First-principles data

Within DFT (PBEsol), monoclinic BaCaMn4Bi4 in Pm, no. 6 (remark: not the ground state) is found to have an energy of mixing from CaMn2Bi2 and BaMn2Bi2 in the P21/m structure of 10.56 meV/atom, a Poisson's ratio (Hill average) of 0.274, a longitudinal speed of sound in a polycrystal of 3.045 km/s, a transverse speed of sound in a polycrystal of 1.699 km/s and an elastic Debye temperature of 192.1 K.